Crystal; Case; Functional; Remark; Coadsorption energy E_coads of both reactant molecules (negative = bound) [eV]; Reaction energy from separated reactants to separated products [eV]; ΔE (separated reactants → adsorbed products) [eV]; Product desorption energy (total for both gas molecules) [eV]
hydroxylated α-quartz SiO2(10-10) with 7.6 vicinal silanols nm⁻²; etch step (*O)3Si(OH) + HF(g) + H2O(g) → (*O)3SiF + H2O(g) + H2O(g) (HF replacing OH, with H2O as the proton's relay), 1.31 nm² cell; HSE06-D3(BJ)//r²SCAN+rVV10; not checked against measurements; -1.34; 0.06; -1.32; 1.38
(0001) surface of β-Si3N4 terminated by NH2 (6.0 nm⁻²) and NH (6.0 nm⁻²); "etch step (*N)ZrF3 + HF(g) + H2O(g) → *NH + H2O(g) + ZrF4(g) (HF breaking the last Zr-N back bond, with H2O as the proton's relay; once the site has reacted with 2 HF; Zr in place of the reacting Si atom; the site also has a dative bond to *NH2), 1.50 nm² cell"; HSE06-D3(BJ)//r²SCAN+rVV10; not checked against measurements; -1.47; 0.51; -1.96; 2.47